Simulation summary

crystal  space group  system  theory  calculated gap between filled and empty levels [eV]
rhombohedral Sn3TiS8  R-3m, rhombohedral  neutral sulfur vacancy (V_S) (next to 2 Sn and 1 Ti), supercell size: 24 atoms  PBEsol  0.032
trigonal Cu2Mg2Sr3As4  P-3m1, trigonal  indium replacing magnesium (In_Mg), 25% In substitution  HSE06  0.000